DFT results

TaW4Cr (P4/mmm) | r2SCAN | Drude plasma frequency 6.37 eV | v_F,rms 7.69 ×10⁵ m/s | resistivity–mean free path product (ρλ) 9.80 ×10⁻¹⁶ Ω m² | lowest free-carrier plasma energy 5.94 eV | plasma frequency along the direction where it is highest 6.58 eV | resistivity scaling figure of merit ρλ for the best axis 9.27 ×10⁻¹⁶ Ω m²